Calculated properties

w-AlN, Y–Y complex (Y_Al–Y_Al), charge -1, spin 1/2, about Cs symmetry, nucleus: N with 4 Al at 1.87 to 1.94 Å, 3.64 Å from the atom with the most spin
functional: PBEsol on HSE06 geometries
remark: the sign means little, as η is near 1
¹⁴N nuclear quadrupole coupling constant: 0.18 MHz